Calculated properties

Compound  Space group  System  Theory  Remark  Substitution energy [eV]
Na2LiSbO4  P-6m2  Mg_Li, at a (0001) biaxial strain of -1% (ordered structure's axes), site fraction 1/4  PET-MAD-S 1.6+D3(BJ) (machine-learned potential)  -  -2.4
zinc-blende GaN  F-43m  Sn substituting for Ga, 1 in 16  rSCAN  doubtful: it includes the strain energy of another functional's geometry  2.9
GeSi5C5Sn  P3m1  In_Si (site 1 of 5), 1-in-15 replacement  LDA  doubtful: it includes the strain energy of another functional's geometry  1.3
Li2AgP  P63/mmc  Zn_Ag, 1-in-6 replacement  r2SCAN+D3(BJ)  doubtful: it includes the strain energy of another functional's geometry  0.2
AlAs  -  P_As, 1-in-16 replacement  r²SCAN  doubtful: it includes the strain energy of another functional's geometry  -0.2
Si4C3Ge  Amm2  As_Ge, 1-in-4 replacement  PBEsol  -  -0.7
Ge4Si  I-4m2  Bi substituting for Si, 1 in 6  r²SCAN  -  1.5
TiSSe  -  Te_S in a sheet, 1-in-12 replacement  PBE  doubtful: it includes the strain energy of another functional's geometry  1.2
Ba2HfTaO6  P4/mmm  Cl_O (next to 1 Hf and 1 Ta), 1-in-18 replacement  PBE  -  4.9
ordered Zr0.25Ti0.75N  Cmmm  vanadium dopant on a Zr site, 1-in-4 replacement  PBE  -  1.2
α-Si3N4  P31c  C substituting for N (site 4 of 4), 1 in 16  PBE  doubtful: it includes the strain energy of another functional's geometry  3.6
Sn3S4Se2  P-3m1  Al_Sn (next to 6 S), 1-in-12 replacement  PET-OMAD-S+D3(BJ) (machine-learned potential)  -  -0.7